Crystal & System & Method & Remark & Thermodynamic threshold energy at 0 K [eV] \\
\hline
gas-phase dissociative ionization e⁻ + Zr(NH2)3(NMe2) → Zr(NH2)3 + NMe2⁺ + 2 e⁻ & - & B2GP-PLYP-D3(BJ)//ωB97X-D3(BJ) & not checked against measurements; a ground state's spin is unsure; the ion is taken intact, though it has a lower isomer & 12.64 \\
gas-phase dissociative ionization e⁻ + 4-CF3C6H4NH2 → C7H6F2N⁺ (SMILES Nc1ccc([C](F)F)cc1) + F + 2 e⁻ & parent molecule: 4-(trifluoromethyl)aniline & B2GP-PLYP-D3(BJ)//ωB97X-D3(BJ) & this method's mean absolute error is over its lab check's limit & 10.97 \\